Simulation summary

| formula | symmetry | system | functional | remark | result |
|---|---|---|---|---|---|
| galena (PbS) | Fm-3m | interstitial Ta, in the growth that favours it most, with chemical potentials relative to the elements of -1.4 eV for Ta | r2SCAN+rVV10 with HSE06 band edges | a lower state may be missing; an unsure finite-size correction; not checked against measurements | formation energy with Fermi level at valence band top (charge +5) 0.51 eV; formation energy with Fermi level in mid gap 2.52 eV |
| zinc blende InP | F-43m | Sb-for-In substitution (SbIn), growth conditions chosen to minimise the dopant's formation energy, chemical potentials of 0 eV (Sb) and -0.71 eV (In) referenced to the elements | r2SCAN+rVV10 with HSE06 band edges | not checked against measurements | formation energy with Fermi level at valence band top (charge +2) -0.11 eV; formation energy with Fermi level at valence band top (charge +1) 0.62 eV; formation energy with Fermi level at valence band top (charge 0) 1.76 eV; formation energy with Fermi level at valence band top (charge -1) 3.71 eV; formation energy with Fermi level in mid gap 1.31 eV |
| Al3YN4 | Cm | Hf-for-Y substitution (HfY), chemically ordered alloy, growth conditions giving the lowest formation energy, Δμ(Hf) = -1.27 eV, Δμ(Y) = -1.03 eV with respect to elemental Hf and Y | r2SCAN with HSE06 band edges | the host itself is unstable; the chemical potentials are unsure; not checked against measurements | formation energy with Fermi level at valence band top (charge +1) -3.29 eV; formation energy with Fermi level at valence band top (charge -1) 4.90 eV; formation energy with Fermi level in mid gap -1.44 eV |
| 3C-SiC | F-43m | interstitial P atom (P_i), chemical potentials referenced to the elemental phases | DFT-HSE06 | a lower state may be missing; the guest may have taken a host atom's site; not checked against measurements | formation energy with Fermi level at valence band top (charge +3) 4.83 eV |